We ran DFT-r2SCAN on oxygen vacancy with incorporated hydrogen near the interface between amorphous SiO2 and the amorphous InGaZnO4 beneath it (z = 1.3 Å into amorphous InGaZnO4, with z = 0 at interface 1) (remark: one site in one model; one charge is only metastable; the passivant doesn't stay bonded at the defect; includes a wider rearrangement of the stack; the same calculation in HSE06 missed its lab check) and found that its thermodynamic transition level ε(+3/+2) relative to the valence band maximum of amorphous InGaZnO4 is 2.83 eV.